amorphous Al2O3 with 7.2×10¹⁴ OH/cm², reaction O-H* + InCp → O-In* + CpH (InCp = (cyclopentadienyl)indium), 1.11 nm² supercell
functional: optB88-vdW//r2SCAN+rVV10
remark: r2SCAN+rVV10 missed its lab check on barriers; one patch of a glass that a learned potential made; the adsorbed molecule has a nearly broken bond; the slab has a lower form
barrier height measured from the adsorbed state: 0.81 eV

O_i in a melt-quenched a-InGaZnO4 model, dT/dt = -270 K/ps during the quench, at a site where it rests at charge 0 as a peroxide ion, with O bonded to Zn at 2.02 Å, Ga at 2.06 Å, and O bonded to Ga at 1.98 Å, Zn at 2.03 Å
functional: r2SCAN meta-GGA
remark: a learned potential made the glass; not checked against measurements, and a related check on crystals missed; one site in one model; includes a lasting rearrangement of the glass
(2−/0) CTL above the VBM: 0.49 eV